DFT (PBEsol) run on Ta8Ru (space group I4/mmm) finished: volume per atom = 17.1 Å3/atom
HSE06 hybrid DFT run on In₂AgAsSe₂(100) surface (space group I4̄m2, tetragonal), 10.7-Å-thick slab finished: IP = 4.81 eV